Computed values

compound; symmetry; system; functional; remark; energy of formation [eV]
Ca2CoPtN; #123; V_{N} (q = 0) center, 30-atom supercell, elemental reference states; MACE-MPA-0 (machine-learned potential); -; 3.0
GaAl6N3P4; #160; P_{N} (q = 0) center (next to 3 Al and 1 Ga), 42-atom supercell, elemental reference states; SCAN+rVV10; doubtful: it includes the strain energy of another functional's geometry; -0.1